Computed values

We ran HSE06 on a (10-10) film of Ga3Pt2Sc3 (about 12 Å thick (on the ordered crystal's own axes), with Pd for the outermost Pt) (remark: doubtful) and found that its N(E) within ~0.2 eV of E_F is 0.437 states/eV per atom.
When InCoTi2 (No. 12) is calculated with LDA, the N(E) within ~0.2 eV of E_F is 0.890 states/eV per atom.
We ran mTASK on Mg4AgIn5 (P4/mmm) and found that its N(E) within ~0.2 eV of E_F is 0.283 states/eV per atom.
When Sc2SbS (No. 166) is calculated with PBEsol, the N(E) within ~0.2 eV of E_F is 0.472 states/eV per atom, the mean carrier speed at the Fermi energy is 4.740 10⁵ m/s, the G_H is 50.75 GPa, the Young's modulus (Voigt–Reuss–Hill average) is 127.6 GPa, the single-crystal elastic constant C11 is 142.9 GPa and the single-crystal elastic constant C12 is 42.84 GPa.